With MACE-MPA-0 (machine-learned potential), we obtain for Fe2AlSi (iron aluminum silicide) (P4/mmm) a VRH shear modulus G of 129.3 GPa, an isotropic Young's modulus in the Voigt–Reuss–Hill (VRH) scheme of 325.7 GPa, an elastic tensor component C11 of 367.4 GPa, an elastic tensor component C12 of 151.5 GPa, an elastic tensor component C13 of 159.6 GPa and an elastic tensor component C33 of 356.1 GPa.

Calculations on TlAgMnSnCl6 (R3) with MS2 yield an electron effective mass m* of 0.92 mₑ.

With GLLB-SC, we obtain for Zn3Se2Te (P31m) a harmonic average of the effective mass of holes over crystal directions of 0.287 mₑ.

With PET-OMat-S (machine-learned potential), we obtain for intermetallic Ba5Mg (P4/mmm) a VRH shear modulus G of 5.93 GPa, an isotropic Young's modulus in the Voigt–Reuss–Hill (VRH) scheme of 14.70 GPa, an energy difference ΔE with respect to the C2/m phase of -14.90 meV atom⁻¹, a ν_VRH of 0.239, a longitudinal wave velocity of the polycrystalline aggregate of 2.248 km/s and a transverse wave speed c_T in a polycrystalline solid of 1.317 km/s.